Formula; Space group; Method; Remark; Magnetization M [μB/atom]
rhombohedral Hg₃Mg₃Pm₂; R3m; r²SCAN; 4f moments left out; 0.00
cubic ZnMo₆Si; Pm-3; r²SCAN; -; 0.00
monoclinic Zn₃Mn₃As₄O₁₆; P2₁/c; r²SCAN+U; -; 0.00
tetragonal Al₃CuLa; I4mm; r²SCAN; -; 0.00
Tb3Co2Ge7; Cmmm; r²SCAN; 4f moments left out; 0.00
yttrium hafnate pyrochlore; -; PBE0; -; 0.00
tetragonal Sr₂SbH; P4/nmm; r²SCAN+rVV10; -; 0.00
hexagonal RhV₂C; P6₃/mmc; r²SCAN; -; 0.00
pseudocubic Si₃P₄; P-43m; r²SCAN; -; 0.00
MnSnF6; R-3; r²SCAN+rVV10; -; 0.00
tetragonal InBeZnCuSe₄; I-4; r²SCAN+rVV10; -; 0.00
tetragonal CaGeTe₂; P4/mmm; HSE06; -; 0.00
trirutile magnesium tantalate; -; r²SCAN; -; 0.00
orthorhombic AlCo₃Sc₃; Cmcm; r²SCAN; -; 0.00
cubic Ta₃HfC₄; Pm-3m; r²SCAN; -; 0.00
orthorhombic GeSb₂O₅; Pnma; r²SCAN+rVV10; -; 0.00
ScNb3O9; P21/m; HSE06; -; 0.00
monoclinic TiCu₂Te₃; C2/m; r²SCAN+rVV10; -; 0.00
monoclinic V₃Na₃O₈; C2/c; r²SCAN+U; -; 0.00
tetragonal BeCd₃S₄; I-42m; HSE06; -; 0.00
rhombohedral BeRb₄P₂; R-3m; r²SCAN+rVV10; -; 0.00
Li3ZnNb4O12; P1; r²SCAN; -; 0.00
orthorhombic AlCa₂Si₃; Imm2; r²SCAN; -; 0.00
tetragonal Be₂CuNi₃; P4/mmm; r²SCAN+rVV10; -; 0.00
tetragonal CuAg₂AsSe₄; I-4; r²SCAN; -; 0.00
Hg3In4S; Cmmm; r²SCAN+rVV10; -; 0.00
MgHg2Te3; Cc; r²SCANh; -; 0.00
orthorhombic Bi₃B₅O₁₂; Pnma; HSE06+D3; -; 0.00
β1-NiZn; P4/mmm; r²SCAN; -; 0.00
B1 magnesium selenide; -; r²SCAN; -; 0.00
CaCoSi2O6; C2/c; r²SCAN+U; -; 0.00
tetragonal Pd₅MgP; P4/mmm; r²SCAN; -; 0.00